Calculated properties

V_O with added Cl near the a-HfO2/a-In2O3 interface, 1.0 Å deep in a-HfO2, measured from interface 1 / HSE06 (remark: one site in one model) / net spin moment (charge state +3) 0.00 μB / length of the Cl atom's shortest bond, to In (charge state +3) 2.588 Å / intrinsic atomic orbital (IAO) charge of the Cl atom (charge state +3) -0.18 e
zinc-blende gallium arsenide (F-43m), As vacancy (V_As), most stable geometry for each charge state / DD-r²SCAN / relaxation volume (charge +1, Fermi level at the valence band top) -7.2 Å³ / relaxation volume (charge +1, Fermi level at the conduction band bottom) 11.1 Å³ / slope of the formation energy with tensile biaxial strain in the (001) plane (charge +1, Fermi level at the valence band top, minimum over orientations) 15 meV/% / slope of the formation energy with tensile biaxial strain in the (001) plane (charge +1, Fermi level at the valence band top, maximum over orientations) 86 meV/% / slope of the formation energy with tensile strain under uniaxial stress along [110] (charge +1, Fermi level at the valence band top, minimum over orientations) -12 meV/% / slope of the formation energy with tensile strain under uniaxial stress along [110] (charge +1, Fermi level at the valence band top, maximum over orientations) 97 meV/%
an adlayer of RuCp on Al-terminated RuAl(100), 1.61 nm² cell / r²SCAN+rVV10//rev-vdW-DF2 (remark: not checked against measurements; the program warned about an electronic state) / mean formation energy per adsorbate (4.3 per nm², against Ru(s), CH4(g) and H2(g)) 6.10 eV
Si(111) with 100% of its topmost atoms present as Si–H (one H each), band of the Si-H stretch of SiH bonded to three Si (5 modes per cell) at the reacting site before the step Si-H* + SiMe3(NMe2) → Si-SiMe3* + HNMe2, supercell cross-section 1.2 nm² / PBEsol (remark: not checked against measurements; rough, from few k-points) / infrared intensity (per cell, summed over both in-plane directions) 0.0 km/mol
cubic zinc sulfide (F-43m), (111) coherent twin boundary, ortho-twin, ε_⊥ = −3%, work term at constant σ_⊥ included, boundary spacing 36 Å / TASK on r²SCAN geometries (remark: not checked against measurements; a shift away from the gap comes only from the repetition) / calculated band gap narrowing -0.018 eV / valence band edge relative to the perfect crystal's -0.006 eV / conduction band edge relative to the perfect crystal's 0.012 eV
NbPt3 (P21/m), r2SCAN structure, axes a < b < c / LAK + Boltzmann transport with a constant mean free path (remark: not checked against measurements) / transverse orbital magnetoresistance Δρ/ρ (averaged over three axes, with field times mean free path at 100 T nm) 1.6 % / transverse orbital magnetoresistance Δρ/ρ (averaged over three axes, with field times mean free path at 1000 T nm) 53 % / longitudinal orbital magnetoresistance Δρ/ρ (averaged over three axes, with field times mean free path at 100 T nm) 0.70 % / longitudinal orbital magnetoresistance Δρ/ρ (averaged over three axes, with field times mean free path at 1000 T nm) 17 %
one Re atom on free-standing monolayer 1H-TaS2 with one Ta vacancy / r²SCAN+rVV10 on rev-vdW-DF2 geometries (remark: this method missed its lab check; the top is a crossing of two electronic states; a second code binds it more weakly; noisy, as this method makes the sheet falsely magnetic) / energy relative to the free atom (at the transition state for passing through) -6.82 eV
the reaction Ir(CH2CHCH2)3* → Ir(CH2CHCH2)2(CH2CCH2)* + H* on Si-terminated IrSi(011) (axes b < a < c) / r²SCAN+rVV10//rev-vdW-DF2 (remark: this method puts whole depositions too far uphill) / reaction energy (each species adsorbed separately) -1.70 eV
hexagonal niobium monosulfide (P-6m2) / RPBE / lattice constant a 3.3227 Å / lattice constant c 3.3355 Å; vs observed: a = 3.32, c = 3.23 Å (WC type, S-poor, in equilibrium with Nb, X-ray powder diffraction)
cyclo[CH(SiCl)CHCHCHCH] adsorbed on Co/Si-terminated CoSi(100) / rev-vdW-DF2 / shortest bond from adsorbate Cl to surface Co 2.50 Å / shortest bond from adsorbate Si to surface Co 2.27 Å / shortest bond from adsorbate Si to surface Si 2.64 Å / shortest bond from adsorbate C to surface Co 2.12 Å / Cl-Si bond length within the adsorbate 2.25 Å / Si-C bond length within the adsorbate 1.95 Å
β-Si3N4(0001) covered with NH2 (6.0 nm⁻²) and NH (6.0 nm⁻²), band of the antisymmetric N-H stretch of weakly hydrogen-bonded NH2 bonded to Si (7 modes per cell) at the reacting site before the step N-H* + MoF6 → N-MoF5* + HF, supercell cross-section 1.5 nm² / rev-vdW-DF2 (remark: such values missed their lab check in r2SCAN+rVV10) / harmonic wavenumber (intensity-weighted mean) 3491 cm-1
Si–N bond cleavage by aqueous H2F3⁻ in the silicon nitride cluster model Si(NH2)3-N(SiH3)2, 3 additional explicit water molecules, 1 M etchant, associative mechanism / LC-ωPBE-D3(BJ)/SMD//B3LYP-D4 (remark: this method missed its lab check; probably overstates the barrier, as another protonated group would leave first; ωB97M-V's Si-N barriers are far below those from measured etch rates) / Gibbs energy barrier at 25 °C (largest rise from the reactants or any minimum reached first, even off the path) 77.4 kJ/mol / log10 of the Eyring rate per bond in s⁻¹ (25 °C, 1 mol/L of etchant) -0.8
an O vacancy holding one H in amorphous In-Ga-Zn oxide (In:Ga:Zn = 2:1:3), charge -1, with H bonded to Zn at 1.61 Å, Zn at 1.86 Å, and 2.46 Å from the nearest O / r2SCAN (remark: a learned potential made the glass; this method's wavenumbers just missed their lab check) / highest harmonic wavenumber of H 1626 cm-1 / Bader charge of H -0.42 e
the aqueous conversion of [Fe(C4H5NO4)(H2O)3]⁺ (octahedral, sextet, ligand bound by 1 amine N and 2 carboxyl O) to [Fe(C4H6NO4)(OH)(H2O)4]⁺ (octahedral, sextet, ligand bound by 1 carboxyl O, protonated at amine N), balanced by liquid water; ligand, in any protonation state: L-aspartate / ωB97M-V/SMD//B3LYP-D4 with 12 explicit outer waters and a learned potential's vibrations (remark: not checked against measurements; unsure by about 10 kJ/mol) / standard Gibbs energy change at 25 °C 2.0 kJ/mol
MoF6 adsorbed on Mo(110) / detailed balance with unit sticking on rev-vdW-DF2 (remark: this method missed its lab check on binding energies; an adsorbed state has a lower form, perhaps behind a barrier) / log10 of the desorption rate constant in s⁻¹ (200 °C) -11.7 / log10 of the desorption rate constant in s⁻¹ (300 °C) -7.1 / log10 of the desorption rate constant in s⁻¹ (400 °C) -3.8
Σ11 (110) twist grain boundary in fcc Cu / PBEsol (remark: not checked against measurements) / work of separation 3.01 J/m²
gas-phase reaction AlCl2(OiPr) → AlCl(OiPr) + Cl / a collision-limit estimate on r²SCAN-D4//PBE0-D3(BJ) (remark: not checked against measurements) / log10 of an upper bound on the high-pressure rate constant in s⁻¹ (200 °C) -36.0 / log10 of an upper bound on the high-pressure rate constant in s⁻¹ (300 °C) -26.8 / log10 of an upper bound on the high-pressure rate constant in s⁻¹ (400 °C) -20.3
tetragonal Ta4N5 (I4/m), r2SCAN lattice parameters and atomic positions / LAK + Boltzmann transport with a constant mean free path (remark: the same calculation in r2SCAN missed its lab check; so anisotropic that a polycrystal's value can lie far from the mean) / apparent carrier density from the size of the mean Hall coefficient at 295 K 0.953 ×10²² cm⁻³
gas-phase reaction AlEt3(C2H4) → AlEt3 + C2H4 / ωB97M-V//PBE0-D3(BJ) (remark: this method missed its lab check; a ligand is only loosely held) / bond dissociation enthalpy at 298 K 36.3 kJ/mol / Gibbs energy of reaction at 298 K and 1 bar -7 kJ/mol / Gibbs energy of reaction at 500 K and 1 bar -37 kJ/mol / Gibbs energy of reaction at 700 K and 1 bar -65 kJ/mol
one Co atom on free-standing monolayer 1H-WSe2 with O in place of one Se of the upper face, at the transition state for passing through / r²SCAN+rVV10 / height above the sheet's mid-plane 0.04 Å / Bader charge of Co 0.17 e / Hirshfeld moment of Co 0.90 μB / net spin moment 1 μB / shortest Co-W distance 2.21 Å / shortest Co-Se distance 2.42 Å
Ag (Fm-3m), (557) surface, unreconstructed, vicinal to (111) / r²SCAN+rVV10 on rescaled PBEsol geometries (remark: not checked against measurements) / surface energy 1.3 J/m²; vs observed: Ag (Fm-3m): mean surface energy 1.14 J/m² (crystal-vapor)
F-covered InP(110) at a coverage of 1.4 F atoms/nm², starting from the clean surface, 1.47 nm^2 surface supercell / r²SCAN+rVV10 (remark: from a provisional projection) / mean ICOHP of the intact back bonds to In before the modification (surface P bonded to 1 F of the added atoms) -4.80 eV / mean ICOHP of the intact back bonds to In after the modification (surface P bonded to 1 F of the added atoms) -4.22 eV
a-In-Zn-O (cation ratio In:Zn = 1:1), O atom (bonded to 3 In; to 3 In and 1 Zn without the defect; 2.12 Å from the defect) at an O vacancy (charge +2; the missing O was bonded to 4 In; nearest metals In at 1.8 Å, In at 2.3 Å, In at 2.7 Å, In at 2.7 Å and In at 3.4 Å) / HSE06 on r²SCAN geometries (remark: such values missed their lab check; a learned potential made the glass; the structure isn't a minimum in HSE06; includes a lasting rearrangement of the glass) / quadrupole coupling C_Q of ¹⁷O -2.08 MHz
reaction Ru(EtCp)(dmpd)* → Ru(cyclo[C(CHCH3)CHCHCHCH])(dmpd)* + H* on Ru(0001) precovered with 1.3 dmpd per nm², 1.59 nm² cell, dmpd: 2,4-dimethylpentadienyl / optB88-vdW//rev-vdW-DF2 (remark: the same calculation in rev-vdW-DF2 missed its lab check on clean surfaces' barriers; it binds differently on the clean surface) / energy of the transition state less that on the clean surface, both relative to the gas 0.42 eV